Simulation summary

At the DFT-r2SCAN level, S substituted on the Co sublattice at the Si-terminated CoSi₂(111) ‖ Ta-terminated WC-type TaN(0001) coincidence interface (substituting on the most open Co site, one solute atom per 0.86 nm², matched at 7:12 surface cells, rotated by 10.9°, TaN strained by -2.2% and -2.2%) (remark: not checked against measurements; an idealized interface, with no sites tried inside the TaN) shows a segregation energy E_seg (zero: solute substituting in bulk CoSi₂, negative: bound) of 0.02 eV. According to r2SCAN+rVV10, the reaction OH* → O* + H* (decomposition of an adsorbed fragment; the group's H moves to a surface N atom that is three or more bonds from its site, and its O atom bonds to a surface In atom that is two bonds from its site) at two bonded surface atoms (In-OH and N-H) on otherwise bare InN(101̄0) (1.61 nm² cell) has a length of the newly formed H-N bond in the product of 1.02 Å and a length of the newly formed O-In bond in the product of 2.11 Å. At the r2SCAN+rVV10 level, Hf[N(CH3)2]4 adsorbed on a bare ZrN(100) slab (coverage 0.73 per nm², intact) shows an energy cost of deforming the surface to its adsorbed geometry of 0.44 eV, an adsorbate contribution to the deformation energy of 2.12 eV, an interaction energy of the deformed adsorbate and surface of -6.01 eV and a non-local dispersion part of the adsorption energy of -1.21 eV. According to RPBE + dilute-defect thermodynamics, W on Si's site paired with interstitial Si in WSi2 (I4/mmm) (lowest such form found) (remark: not checked against measurements; may not be converged with the cell's size) has an apparent activation energy of defect formation at 300 °C in the perfectly stoichiometric compound of 9.00 eV, an Arrhenius formation energy at 300 °C in Si-rich material (0.2 at.% excess Si) of 10.71 eV and an Arrhenius formation energy at 300 °C in W-rich material (0.2 at.% excess W) of 5.84 eV. According to DFT-r2SCAN, the Brᵢ defect in WC (tungsten carbide) (P6̄m2, No. 187) (Br takes a site of C and pushes that atom out, under 1 bar each of HBr and H2, if no compound forms) (remark: not checked against measurements; the small cell strains the interstitial, raising its energy) has a log₁₀ solubility of Br (Br/host atomic ratio) at 100 °C of -159.6, a log₁₀ solubility of Br (Br/host atomic ratio) at 400 °C of -90.8 and a log₁₀ solubility of Br (Br/host atomic ratio) at 800 °C of -58.8. At the DFT-r2SCAN level, an In atom (bonded to 5 O and 1 H; to 6 O without the defect; 2.30 Å from the defect) at an O vacancy holding one H (charge +1; as H on metal; the missing O was bonded to 3 In and 1 Ga; nearest metals Ga at 1.9 Å, In at 2.3 Å, In at 2.5 Å, In at 2.8 Å and In at 3.5 Å) in amorphous multicomponent oxide with In, Ga and Zn cations in a mole ratio of 10:1:1 (remark: such values missed their lab check, which had only other elements; a learned potential made the glass) shows a ¹¹⁵In quadrupolar coupling constant C_Q of -372 MHz and an asymmetry parameter of the nuclear quadrupole interaction of 0.55. According to DFT-r2SCAN, an O atom (bonded to 1 In and 2 Ga; 2.91 Å from the defect) at an O vacancy holding one H (charge -1; as H on metal; the missing O was bonded to 1 In and 3 Ga; nearest metals Ga at 1.7 Å, Ga at 1.9 Å, Ga at 2.2 Å, In at 2.5 Å and Ga at 3.4 Å) in In-Ga-O in the amorphous phase (In:Ga at. ratio 1:2) (remark: not checked against measurements; a learned potential made the glass; it may ionize in a larger cell; metals trap two of the electrons, and in HSE06 such forms are almost never as stable as charge +1; without the cell's charged background, about 0.2 eV higher per unit of positive charge; with the core hole its sign may differ) has an O 1s XPS binding energy shift (initial-state approximation) referenced to the mean of all O sites in the defect-free film of 0.14 eV and an initial-state contribution to the O 1s binding energy shift, referenced to the same atom with no defect present of 0.31 eV. According to a mean-field microkinetic model on RPBE//rev-vdW-DF2 (worse than guessing on published processes), NiAl growth by thermal ALD on aluminum-terminated NiAl(100) from nickel N,N'-dimethylacetamidinate, Ni(Me-amd)2, then Al(CH₃)₃ and finally H₂ (doses: 10 Pa for 2 s then 100 Pa for 10 s then 100 Pa for 10 s, with 5 s purges, Me-amd: N,N'-dimethylacetamidinate) (remark: this model missed its lab check; growth from the precursor alone may be false; the precursor already loosens a ligand as it lands; the model has no sink for the precursor's carbon, so any that stays limits growth; unlimited, CVD-like growth from an endless supply of gas, off the film's composition, with solid C favoured; not yet steady) has a net Al GPC at 300 °C of 15 atoms/nm² and a net Ni GPC at 300 °C of 4800 atoms/nm².